Computed values

A neutral tellurium vacancy defect (Vac$_{Te}$) in a sheet of gallium germanium telluride (24-atom cell, from the pure elements) was studied in DFT-LDA (remark: doubtful: it includes the strain energy of another functional's geometry), where its formation energy equals 2.59 eV.
Within PET-OMat-S (machine-learned potential), a neutral Ru-on-Al antisite in LaRu2Al2B (P4/mmm) (24-atom cell, from the pure elements) is found to have a formation energy of 2.07 eV.
A neutral C-on-Si antisite (site 2 of 4) in CSi4 (C2/m) (30-atom cell, Si-rich) was studied in revPBE (remark: doubtful: it includes the strain energy of another functional's geometry), where its formation energy equals -1.44 eV.
Within GGA-PBE, a neutral cadmium self-interstitial (Cd$_{i}$) in PdCd$_3$ intermetallic (Pm$\bar{3}$m) (32-atom cell, Pd-rich) (remark: doubtful: it includes the strain energy of another functional's geometry) is found to have a formation energy of 4.42 eV.
A neutral zirconium self-interstitial (Zr$_{i}$) in Zr$_3$CN (R32) (30-atom cell, from the pure elements) was studied in SevenNet-0 (machine-learned potential), where its formation energy equals 4.40 eV.
Within GGA-PBEsol, neutral lithium at an interstitial site (Li$_{i}$) in ordered In$_{0.5}$Al$_{1.5}$O$_3$ (R3) (40-atom cell, from the pure elements) (remark: doubtful: it includes the strain energy of another functional's geometry) is found to have a formation energy of 0.72 eV.
Within MACE-MPA-0 (machine-learned potential), a neutral nitrogen vacancy defect (Vac$_{N}$) in wurtzite aluminium nitride (P6$_3$mc) (under +2.4% of biaxial strain in the (0001) plane, 48-atom cell, N-rich) is found to have a formation energy of 5.31 eV.
Within GGA-PBE, neutral oxygen at an interstitial site (O$_{i}$) in ordered Cd$_{0.5}$Hg$_{0.5}$Se (P1) (24-atom cell, from the pure elements) (remark: doubtful: it includes the strain energy of another functional's geometry) is found to have a formation energy of 0.56 eV.
Within DFT-LDA, a neutral C interstitial in W2C (Pbcn) (24-atom cell, W-rich) (remark: doubtful: it includes the strain energy of another functional's geometry) is found to have a formation energy of 1.67 eV.
Within rev-vdW-DF2, the neutral Se vacancy in W2SSeTe2 (P3m1, No. 156) (24-atom cell, from the pure elements) is found to have a formation energy of 3.25 eV.
Within PET-OMat-S (machine-learned potential), a neutral Ni vacancy in RbNiCl3 (P63/mmc) (30-atom cell, from the pure elements) is found to have a formation energy of 1.81 eV.
A neutral C-on-Si antisite (site 2 of 3) in Sn2Si3C5 (R3m) (30-atom cell, from the pure elements) was studied in GGA-PBEsol, where its formation energy equals 4.66 eV.
Within MACE-MPA-0 (machine-learned potential), a neutral titanium vacancy defect (Vac$_{Ti}$) (site 2 of 3) in barium strontium titanium oxide Ba$_2$SrTi$_3$O$_9$ (P4mm) (30-atom cell, from the pure elements) is found to have a formation energy of 13.34 eV.
A neutral lead vacancy defect (Vac$_{Pb}$) in lead tin oxide PbSnO$_2$ (I$\bar{4}$m2) (32-atom cell, from the pure elements) was studied in r2SCAN+rVV10, where its formation energy equals 2.64 eV.
Within PBE+D3(BJ), a neutral sulfur self-interstitial (S$_{i}$) in Zn$_6$S$_4$SeTe (P3m1) (36-atom cell, from the pure elements) (remark: doubtful: it includes the strain energy of another functional's geometry) is found to have a formation energy of 1.59 eV.
Within PW91, neutral fluorine at an interstitial site (F$_{i}$) in tin(IV) oxide (P4$_2$/nmc) (24-atom cell, Sn-rich) (remark: doubtful: it includes the strain energy of another functional's geometry) is found to have a formation energy of 1.19 eV.
A neutral germanium vacancy defect (Vac$_{Ge}$) (site 6 of 9) in ordered Ge$_{0.9}$Sn$_{0.1}$ (R3m) (30-atom cell, Sn-rich) was studied in GGA-PBE (remark: doubtful: it includes the strain energy of another functional's geometry), where its formation energy equals 1.93 eV.
Within vdW-DF, a neutral O interstitial in GeSb2Se4 (R3m) (28-atom cell, from the pure elements) (remark: doubtful: it includes the strain energy of another functional's geometry) is found to have a formation energy of -0.03 eV.
A neutral tin self-interstitial (Sn$_{i}$) in Si$_3$Ge$_2$Sn (P3m1) (under +1% of biaxial strain in the (0001) plane (on the ordered crystal's own axes), 24-atom cell, from the pure elements) was studied in DFT-LDA (remark: doubtful: it includes the strain energy of another functional's geometry), where its formation energy equals 2.98 eV.
Neutral hydrogen at an interstitial site (H$_{i}$) in CsCl-type ruthenium monoaluminide (32-atom cell, Ru-rich) was studied in GGA-PBE (remark: doubtful: it includes the strain energy of another functional's geometry), where its formation energy equals 0.45 eV.
Within GGA-PBE, a neutral carbon vacancy defect (Vac$_{C}$) in HfTi$_3$CN$_3$ (P4/mmm) (32-atom cell, from the pure elements) is found to have a formation energy of 0.89 eV.
Within TPSS, a neutral arsenic-on-niobium antisite defect (As$_{Nb}$) (site 1 of 2) in niobium molybdenum arsenide NbMoAs$_2$ (P$\bar{3}$m1) (32-atom cell, from the pure elements) (remark: doubtful: it includes the strain energy of another functional's geometry) is found to have a formation energy of 3.36 eV.
A neutral nickel vacancy defect (Vac$_{Ni}$) in iron nickel nitride FeNiN (P4/mmm) (24-atom cell, from the pure elements) was studied in r2SCAN meta-GGA (remark: doubtful: it includes the strain energy of another functional's geometry), where its formation energy equals 0.82 eV.
A neutral copper vacancy defect (Vac$_{Cu}$) in AgCuAl intermetallic (Imm2) (27-atom cell, from the pure elements) was studied in r2SCAN meta-GGA, where its formation energy equals 0.36 eV.